First-principles data

## Tl3AgU2Te6 (C2/m)
r2SCAN+rVV10 results
magnetization: 0.12 T
degree of spin polarisation at the Fermi energy: 99 %

## UCuPN (P4/nmm)
DFT-r2SCAN results
magnetization: 0.21 T
degree of spin polarisation at the Fermi energy: 79 %

## FePdPt (C2/c)
DFT-r2SCAN results
magnetization: 1.05 T
degree of spin polarisation at the Fermi energy: -46 %

## TiCoPtAl (F-43m)
DFT-r2SCAN results
magnetization: 0.42 T
degree of spin polarisation at the Fermi energy: 94 %

## TiVWAl (F-43m)
DFT-r2SCAN results
magnetization: 0.024 T
degree of spin polarisation at the Fermi energy: -16 %

## Al2CrS4 (Fd-3m)
DFT-r2SCAN results
magnetization: 0.36 T
degree of spin polarisation at the Fermi energy: 100 %

## Na2LiPdF6 (P21/c)
DFT-r2SCAN results
magnetization: 0.10 T

## Zr2Pd3Al (P6_3/mmc)
DFT-r2SCAN results
magnetization: 0.15 T
degree of spin polarisation at the Fermi energy: 0.0 %

## VW4Cr5 (P4/mmm)
DFT-r2SCAN results
magnetization: 0.090 T
degree of spin polarisation at the Fermi energy: -25 %

## Na2YF6 (P-62m)
DFT-r2SCAN results
magnetization: 0.11 T
degree of spin polarisation at the Fermi energy: -100 %

## Yb3Ir3Ga8 (Immm)
DFT-r2SCAN results
magnetization: 0.025 T
degree of spin polarisation at the Fermi energy: -42 %

## Fr2NaUCl6 (Fm-3m)
r2SCAN+U results
magnetization: 0.10 T